## tetragonal Na$_4$RuP$_4$H$_2$ (P4/mnc, No. 128)
DFT (r2SCAN) results
density: 2.90 g/cm³
energy above competing phases: 218 meV/atom
cohesive energy: 2.91 eV/atom
states at Fermi level: 0.42 per eV per atom

## orthorhombic LaCo$_3$ (Pnma, No. 62)
DFT (r2SCAN) results
density: 7.59 g/cm³
energy above competing phases: 143 meV/atom
cohesive energy: 4.42 eV/atom
states at Fermi level: 0.57 per eV per atom